Calculated properties

With HISS + transition-state theory with a kT/h prefactor, we obtain for a Si DB backed by three N atoms near the interface of Si3N4 with the polar faces of GaN (5.1 Å into the amorphous Si3N4 from interface 2, the N face, (000-1), of GaN against Si3N4, total charge 0, reaction: Si• + H2 → Si-H + H) (remark: one path at one site in one model; not checked against measurements) a log10 kf (kf in s⁻¹, ZPE-corrected) at 125 °C of 9.1 and a log10 kf (kf in s⁻¹, ZPE-corrected) at 400 °C of 10.9.
With RPBE//rev-vdW-DF2, we obtain for cyclo-CH(SiI2)CHCHCHCH adsorbed on the Si/Ti-terminated Ti5Si3(0001) surface (remark: the same calculation in rev-vdW-DF2 missed its lab check; the surface itself rearranges; its magnetic state may differ from rev-vdW-DF2's; the program warned about an electronic state) a reaction energy of formation from gaseous HI, SiH4, CH4 and H2 of 4.11 eV.